Calculated properties

| Formula | Symmetry | Case | Functional | Remark | Result |
|---|---|---|---|---|---|
| 1T-HfTe₂ | No. 164 | substitutional antimony impurity at the tellurium site, site fraction 1/18 | MACE-MPA-0 (machine-learned potential) | doubtful: it includes the strain energy of another functional's geometry | substitution energy E_sub 1.58 eV |
| RuRh₃ (100) | No. 139 | 3.8 Å thick layer | WC | doubtful: it includes the strain energy of another functional's geometry | surface formation energy 2.83 J/m2 |
| Sr₃Mg₄Au₄ | No. 71 | neutral antisite magnesium on the strontium sublattice (14-fold site), 33-atom simulation cell | r2SCAN+SOC | - | density of states within about 0.4 eV of the Fermi energy 0.443 states/eV per atom |
| BaGa₅ (101̄0) | No. 191 | 7.9 Å thick layer | r2SCAN+SOC | doubtful | density of states within about 0.2 eV of the Fermi energy 0.276 states/eV per atom |
| Sr2AuBiO6 | C2/m | Pb substituting for Sr, 1 in 10 | DFT-r2SCAN | - | cell parameter a 11.38 Å; lattice parameter b 5.587 Å; lattice parameter c 5.140 Å; average distance from the dopant site to its 5 nearest neighbors 2.537 Å; relative change in mean atomic volume 0.141 % |
| TlCl₃ | No. 12 | - | rev-vdW-DF2 | - | average volume per atom 28.0 Å^3/atom |
| ScZr2In3 | Cmmm | (100) surface, 8.8 Å film | HSE12+SOC | - | density of states within about 0.2 eV of the Fermi energy 0.572 states/eV per atom |
| CoRuPt₂Ni₃ | No. 44 | - | DFT-r2SCAN | - | average volume per atom 12.6 Å^3/atom |
| NbWCN | Cm | neutral O interstitial, 24-atom cell | DFT-r2SCAN | - | density of states within about 0.4 eV of the Fermi energy 0.193 states/eV per atom |
| Cu₄Sn₃Bi | No. 25 | - | DFT-HSE06 | - | calculated band gap 0.00 eV |
| ZrNbGe₂Sb₂ | No. 99 | neutral antisite niobium on the zirconium sublattice, pure-element reservoirs, 24-atom supercell | DFT-r2SCAN | - | energy of formation 0.93 eV |
| Ag₈In (001) | No. 139 | 8.3 Å thick layer | DFT-PBEsol | - | electron work function 4.42 eV |